DFT results

compound	space group	case	functional	remark	result
amorphous oxide of In and Zn in the atomic ratio 1:2	-	random atom, no defects introduced	HSE06 ΔSCF on r²SCAN geometries	not checked against measurements; a learned potential made the glass	average In 3d chemical shift from the mean indium binding energy in the defect-free film (14 sites) 0.02 eV; XPS binding-energy shift of In 3d from the indium average in the defect-free film (lowest value among 14 sites) -0.49 eV; In 3d core-level binding energy shift relative to the In average in the defect-free film (maximum over 14 sites) 0.55 eV; In 3d XPS BE shift variability between sites (1 SD, n = 14) 0.28 eV; avg. ΔBE(In 3d) (9 sites bonded to 5 O, vs. mean In BE of the defect-free film) 0.13 eV; avg. ΔBE(In 3d) (5 sites bonded to 6 O, vs. mean In BE of the defect-free film) -0.18 eV
amorphous In-Ga oxide (In:Ga = 1:2)	-	In atom (neighbours O at 2.11, 2.19, 2.19, 2.24, 2.24, 2.38 and 2.51 Å; nearest metal Ga at 3.19 Å; 3.24 Å from the defect) at interstitial H (charge +1; as a hydroxyl; nearest metals Ga at 2.3 Å, Ga at 2.4 Å, In at 2.5 Å, Ga at 3.0 Å and In at 3.0 Å)	r²SCAN ΔSCF	not checked against measurements; a learned potential made the glass; without the cell's charged background, about 0.2 eV higher per unit of positive charge	core-electron binding energy shift ΔCEBE of In 3d from the In mean in the defect-free film 0.42 eV
zinc-blende CdTe	F-43m	In on Cd's site next to Na on Cd's site, charge 0, atom: In with 4 Te at 2.78 to 2.84 Å, part of the defect	PBEsol ΔSCF on r²SCAN geometries	such values missed their lab check, which had only other elements	In 3d core-level shift with respect to In_Cd in the +1 charge state -0.27 eV
amorphous oxide of In and Zn in the atomic ratio 2:1	-	In atom (with a share of the trapped electrons; neighbours O at 2.04, 2.19 and 2.51 Å; nearest metal In at 2.88 Å; 2.97 Å from the defect) at an O vacancy holding one H (charge -1; as H on metal; the missing O was bonded to 3 In; nearest metals In at 1.8 Å, In at 2.0 Å, In at 3.0 Å, In at 3.5 Å and Zn at 3.5 Å)	r²SCAN ΔSCF	not checked against measurements; a learned potential made the glass; it may ionize in a larger cell; metals trap two of the electrons, and in HSE06 such forms are almost never as stable as charge +1; includes a lasting rearrangement of the glass; without the cell's charged background, about 0.2 eV higher per unit of positive charge	core-electron binding energy shift ΔCEBE of In 3d from the In mean in the defect-free film -0.47 eV
amorphous multicomponent oxide with In, Ga and Zn cations in a mole ratio of 3:2:1	-	In atom (with a share of the trapped electrons; neighbours O at 2.10, 2.16 and 2.29 Å; nearest metal In at 2.99 Å; 2.49 Å from the defect) at interstitial H (charge -1; as a hydroxyl; nearest metals In at 2.5 Å, In at 2.6 Å, Ga at 2.6 Å, In at 2.6 Å and In at 2.8 Å)	HSE06 ΔSCF on r²SCAN geometries	not checked against measurements; a learned potential made the glass; it may ionize in a larger cell; metals trap two of the electrons, and in HSE06 such forms are almost never as stable as charge +1; without the cell's charged background, about 0.2 eV higher per unit of positive charge	core-electron binding energy shift ΔCEBE of In 3d from the In mean in the defect-free film -0.43 eV
amorphous In2O3	-	In atom (neighbours O at 2.13, 2.13, 2.18, 2.19, 2.20 and 2.29 Å; nearest metal In at 3.08 Å), defect-free, quenched sample 7	LAK ΔSCF on r²SCAN geometries	not checked against measurements; a learned potential made the glass	core-electron binding energy shift ΔCEBE of In 3d from the In mean in the defect-free film 0.09 eV
amorphous multicomponent oxide with In, Ga and Zn cations in a mole ratio of 3:1:1	-	In atom (with a share of the trapped electrons; neighbours O at 2.15, 2.17, 2.20, 2.21 and 2.39 Å; nearest metal In at 2.87 Å; 6.51 Å from the defect) at interstitial H (charge -1; as a hydroxyl; nearest metals Ga at 2.4 Å, Ga at 2.4 Å, In at 3.0 Å, In at 3.0 Å and Zn at 3.3 Å)	LAK ΔSCF on r²SCAN geometries	not checked against measurements; a learned potential made the glass; metals trap two of the electrons, and in HSE06 such forms are almost never as stable as charge +1; includes a lasting rearrangement of the glass; without the cell's charged background, about 0.2 eV higher per unit of positive charge	core-electron binding energy shift ΔCEBE of In 3d from the In mean in the defect-free film -0.37 eV
amorphous oxide of In and Zn in the atomic ratio 5:1	-	In atom (with a share of the trapped electrons; neighbours O at 2.11, 2.17, 2.17 and 2.62 Å; nearest metal In at 2.78 Å; 3.29 Å from the defect) at interstitial H (charge -1; as a hydroxyl; nearest metals In at 2.7 Å, In at 2.7 Å, In at 2.9 Å, In at 3.3 Å and In at 3.3 Å)	LAK ΔSCF on r²SCAN geometries	not checked against measurements; a learned potential made the glass; metals trap two of the electrons, and in HSE06 such forms are almost never as stable as charge +1; includes a lasting rearrangement of the glass; without the cell's charged background, about 0.2 eV higher per unit of positive charge	core-electron binding energy shift ΔCEBE of In 3d from the In mean in the defect-free film -0.36 eV
amorphous oxide of In and Ga in the atomic ratio 3:1	-	In atom (with a share of the trapped electrons; neighbours O at 2.13, 2.20, 2.21, 2.25 and 2.33 Å; nearest metal In at 3.02 Å; 2.36 Å from the defect) at an O vacancy holding one H (charge -1; as H on metal; the missing O was bonded to 4 In; nearest metals In at 1.7 Å, In at 2.3 Å, In at 2.4 Å, In at 2.7 Å and In at 3.2 Å)	r²SCAN ΔSCF	not checked against measurements; a learned potential made the glass; it may ionize in a larger cell; metals trap two of the electrons, and in HSE06 such forms are almost never as stable as charge +1; without the cell's charged background, about 0.2 eV higher per unit of positive charge	core-electron binding energy shift ΔCEBE of In 3d from the In mean in the defect-free film -0.53 eV
amorphous oxide of In and Ga in the atomic ratio 1:1	-	In atom (with a share of the trapped electrons; neighbours O at 2.11, 2.20, 2.24 and 2.33 Å; nearest metal In at 2.66 Å; 3.5 Å from the defect) at interstitial H (charge -1; as a hydroxyl; nearest metals Ga at 2.3 Å, Ga at 2.6 Å, In at 2.6 Å, Ga at 2.6 Å and In at 2.7 Å)	r²SCAN ΔSCF	not checked against measurements; a learned potential made the glass; metals trap two of the electrons, and in HSE06 such forms are almost never as stable as charge +1; includes a lasting rearrangement of the glass; without the cell's charged background, about 0.2 eV higher per unit of positive charge	core-electron binding energy shift ΔCEBE of In 3d from the In mean in the defect-free film -0.43 eV
amorphous In-Ga-Zn oxide (In:Ga:Zn = 5:1:3)	-	In atom (neighbours O at 2.18, 2.19, 2.19, 2.21 and 2.23 Å; H at 1.96 Å; nearest metal In at 3.05 Å; 1.96 Å from the defect) at interstitial H (charge -1; as H on metal; nearest metals In at 2.0 Å, In at 2.0 Å, Zn at 2.6 Å, Zn at 3.0 Å and Ga at 3.2 Å)	HSE06 ΔSCF on r²SCAN geometries	not checked against measurements; a learned potential made the glass; usually not the lowest form at this charge; without the cell's charged background, about 0.2 eV higher per unit of positive charge	core-electron binding energy shift ΔCEBE of In 3d from the In mean in the defect-free film 0.08 eV
amorphous oxide of In and Ga in the atomic ratio 2:1	-	In atom (with a share of the trapped electrons; neighbours O at 2.14, 2.29, 2.37 and 2.49 Å; H at 2.03 Å; nearest metal Ga at 2.77 Å; 1.65 Å from the defect) at an O vacancy holding one H (charge -1; as H on metal; the missing O was bonded to 1 In and 2 Ga; nearest metals In at 1.7 Å, Ga at 1.9 Å, Ga at 2.4 Å, In at 3.2 Å and Ga at 3.4 Å)	r²SCAN ΔSCF	not checked against measurements; a learned potential made the glass; it may ionize in a larger cell; metals trap two of the electrons, and in HSE06 such forms are almost never as stable as charge +1; without the cell's charged background, about 0.2 eV higher per unit of positive charge	core-electron binding energy shift ΔCEBE of In 3d from the In mean in the defect-free film -0.30 eV
zinc-blende InP	F-43m	C on P's site next to P on In's site, charge +1, atom: In with 1 C at 2.36 Å and 3 P at 2.57 to 2.63 Å, 2.4 Å from the defect	HSE06 ΔSCF on r²SCAN geometries	such values missed their lab check, which had only other elements; one k-point can split like atoms by about 0.3 eV	In 3d BE shift vs. pristine crystal 0.31 eV
amorphous multicomponent oxide with In, Ga and Zn cations in a mole ratio of 10:1:1	-	In atom (with a share of the trapped electrons; neighbours O at 2.16, 2.21, 2.21 and 2.35 Å; nearest metal In at 3.00 Å; 1.96 Å from the defect) at an O vacancy (charge 0; the missing O was bonded to 4 In; nearest metals In at 1.7 Å, In at 2.0 Å, In at 2.5 Å, In at 2.9 Å and Zn at 3.7 Å)	r²SCAN ΔSCF	not checked against measurements; a learned potential made the glass	core-electron binding energy shift ΔCEBE of In 3d from the In mean in the defect-free film -0.19 eV
amorphous multicomponent oxide with In, Ga and Zn cations in a mole ratio of 2:1:3	-	In atom (with a share of the trapped electrons; neighbours O at 2.23, 2.25, 2.32 and 2.40 Å; nearest metal Zn at 2.98 Å; 1.75 Å from the defect) at an O vacancy holding one H (charge -1; as H on metal; the missing O was bonded to 2 In and 2 Zn; nearest metals Zn at 1.5 Å, In at 1.7 Å, Zn at 2.1 Å, In at 2.5 Å and In at 3.5 Å)	LAK ΔSCF on r²SCAN geometries	not checked against measurements; a learned potential made the glass; it may ionize in a larger cell; metals trap two of the electrons, and in HSE06 such forms are almost never as stable as charge +1; without the cell's charged background, about 0.2 eV higher per unit of positive charge	core-electron binding energy shift ΔCEBE of In 3d from the In mean in the defect-free film -0.48 eV
amorphous multicomponent oxide with In, Ga and Zn cations in a mole ratio of 1:3:6	-	metal with a share of the trapped electrons at interstitial H (charge -1; with two electrons trapped on metals)	LAK ΔSCF on r²SCAN geometries	not checked against measurements; a learned potential made the glass; without the cell's charged background, about 0.2 eV higher per unit of positive charge; some sites may ionize in a larger cell; most sites include a lasting rearrangement of the glass; most sites are probably less stable than at charge +1	mean In 3d core-level binding-energy shift over 17 In sites (relative to the In mean in the defect-free film) -0.42 eV; minimum In 3d core-level binding-energy shift over 17 In sites (relative to the In mean in the defect-free film) -0.99 eV; highest In 3d core-level shift among 17 In sites, relative to the mean In 3d binding energy of the defect-free film -0.06 eV; avg. ΔBE(In 3d) (6 sites bonded to 3 O, vs. mean In BE of the defect-free film) -0.23 eV; avg. ΔBE(In 3d) (10 sites bonded to 4 O, vs. mean In BE of the defect-free film) -0.53 eV; mean Zn 2p core-level binding-energy shift over 29 Zn sites (relative to the Zn mean in the defect-free film) -0.15 eV
amorphous phase of InGaZnO4 (3 K/ps quench)	-	In atom (with a share of the trapped electrons; neighbours O at 2.27, 2.31 and 2.37 Å; nearest metal Zn at 3.00 Å; 2.82 Å from the defect) at interstitial H (charge -1; as a hydroxyl; nearest metals Ga at 2.3 Å, Zn at 2.4 Å, Zn at 2.5 Å, Zn at 2.6 Å and In at 2.6 Å)	r²SCAN ΔSCF	not checked against measurements; a learned potential made the glass; it may ionize in a larger cell; metals trap two of the electrons, and in HSE06 such forms are almost never as stable as charge +1; without the cell's charged background, about 0.2 eV higher per unit of positive charge	core-electron binding energy shift ΔCEBE of In 3d from the In mean in the defect-free film -0.79 eV
amorphous multicomponent oxide with In, Ga and Zn cations in a mole ratio of 2:3:1	-	In atom (neighbours O at 2.01, 2.07, 2.07, 2.24 and 2.44 Å; nearest metal Ga at 3.05 Å; 2.74 Å from the defect) at interstitial H (charge +1; as a hydroxyl; nearest metals Zn at 2.5 Å, Ga at 2.6 Å, In at 2.6 Å, In at 2.7 Å and In at 2.7 Å)	LAK ΔSCF on r²SCAN geometries	not checked against measurements; a learned potential made the glass; without the cell's charged background, about 0.2 eV higher per unit of positive charge	core-electron binding energy shift ΔCEBE of In 3d from the In mean in the defect-free film 0.16 eV
amorphous multicomponent oxide with In, Ga and Zn cations in a mole ratio of 5:1:6	-	In atom (with a share of the trapped electrons; neighbours O at 2.09, 2.10 and 2.17 Å; nearest metal Zn at 2.82 Å; 4.02 Å from the defect) at interstitial H (charge -1; as a hydroxyl; nearest metals Zn at 2.2 Å, Zn at 2.4 Å, In at 2.5 Å, Zn at 2.7 Å and In at 2.7 Å)	r²SCAN ΔSCF	not checked against measurements; a learned potential made the glass; it may ionize in a larger cell; metals trap two of the electrons, and in HSE06 such forms are almost never as stable as charge +1; without the cell's charged background, about 0.2 eV higher per unit of positive charge	core-electron binding energy shift ΔCEBE of In 3d from the In mean in the defect-free film -0.62 eV
amorphous In-Ga-Zn oxide (In:Ga:Zn = 4:1:1)	-	In atom (with a share of the trapped electrons; neighbours O at 2.14, 2.15, 2.19 and 2.23 Å; nearest metal In at 2.87 Å; 2.23 Å from the defect) at an O vacancy (charge 0; the missing O was bonded to 3 In and 1 Zn; nearest metals In at 1.9 Å, In at 2.2 Å, Zn at 2.5 Å, In at 2.6 Å and Ga at 3.2 Å)	HSE06 ΔSCF on r²SCAN geometries	not checked against measurements; a learned potential made the glass	core-electron binding energy shift ΔCEBE of In 3d from the In mean in the defect-free film -0.44 eV
amorphous Al2O3 on amorphous InGaZn4O7	-	added In atom (bonded to 5 O at 2.02 to 2.32 Å; 2.1 Å into the amorphous Al2O3 from the interface) at In on Al's site (charge 0; 2.1 Å into the amorphous Al2O3 from the interface) in a stack	r²SCAN ΔSCF on HSE06 geometries	atoms' shifts narrowly missed their lab check; one small model of the interface; includes this model's interface dipole	In 3d XPS peak shift toward higher binding energy from the average position inside the amorphous InGaZn4O7 before the defect is introduced 0.33 eV